Computed values

| crystal | case | method | mean length of the Pb atom's bonds to the host (in an adatom's place) [Å] | mean length of the Pb atom's bonds to the host (in the top atomic layer (a site that bears an adatom)) [Å] | ⟨d(Pb–host)⟩, top layer, threefold site [Å] | average Pb–host bond length for Pb in the second atomic layer [Å] | average Pb–host bond length for Pb in the third atomic layer [Å] | mean distance from lead in the sixth atomic layer to its bonded host neighbours [Å] |
|---|---|---|---|---|---|---|---|---|
| clean Ge(111)-2×2 with adatoms | neutral Pb atom on Ge's site, 1.66 nm² cell | r2SCAN+rVV10 | 2.90 | 2.77 | 2.75 | 2.71 | 2.68 | 2.64 |